With rigid-ion Morse (force field), we obtain for the (11-20) face of MgO2Zn [P3m1] (d_slab = 4.9 Å) a surface energy γ of 1.3 J/m^2. With AM05, we obtain for GeSi4Sn3 [Pm-3m] (remark: doubtful: it includes the strain energy of another functional's geometry) an excess enthalpy over a mechanical mixture of Fm-3m SiSn and Fm-3m SiGe of 36.87 meV per atom.